| crystal | functional | GB segregation free energy [eV] | segregation energy at the most favorable site [eV] | solute-induced volume change ΔV per solute atom [Å^3] |
|---|---|---|---|---|
| Ni(W) alloy at 700 K | DFT-r2SCAN | -0.230 | -0.294 | 5.215 |
| Br in Ta at 650 K | DFT-r2SCAN | -1.498 | -2.533 | 2.323 |
| Sc in hcp Co at 850 K | DFT-r2SCAN | -0.581 | -0.637 | 8.650 |
| Ni(Sb) alloy at 600 K | DFT-r2SCAN | -0.712 | -0.977 | 8.537 |
| W(Mg) alloy at 900 K | DFT-r2SCAN | -0.726 | -0.927 | 0.286 |
| Li in Mo at 600 K | DFT-r2SCAN | -0.605 | -0.920 | -2.855 |
| Ir in Ta at 550 K | DFT-r2SCAN | -0.285 | -0.149 | -5.739 |
| Fe in W at 600 K | DFT-r2SCAN | -0.873 | -1.184 | -3.056 |
| Ni(Tc) alloy at 650 K | DFT-r2SCAN | -0.199 | -0.314 | 4.162 |
| Ir(Te) alloy at 450 K | DFT-r2SCAN | -1.505 | -1.684 | 5.911 |
| V impurity in HCP Co at T = 850 K | DFT-r2SCAN | -0.152 | -0.135 | 2.136 |
| Mo(P) alloy at 600 K | DFT-r2SCAN | -1.762 | -2.659 | -4.477 |
| Mo(Cr) alloy at 550 K | DFT-r2SCAN | -0.551 | -0.635 | -3.673 |
| Ag(O) alloy at 850 K | DFT-r2SCAN | -0.281 | -0.703 | 13.242 |
| Ti(Ru) alloy at 400 K | DFT-r2SCAN | -0.755 | -0.860 | -4.835 |
| Ta(Ge) alloy at 650 K | DFT-r2SCAN | -1.172 | -1.900 | -3.065 |